Simulation summary

CrLiKO4 (I-4) was studied in PBEsol, where its calculated band gap equals 3.03 eV.
Within PBEsol, Al3Cu2CoTaScLi (Pm) is found to have a calculated band gap of 0.00 eV.
C4MnNSe5 (C2/c) was studied in r²SCAN+D3(BJ), where its calculated band gap equals 1.31 eV.
Within MS-B86bl, NbSc2Sb (P4/mmm) is found to have a calculated band gap of 0.00 eV.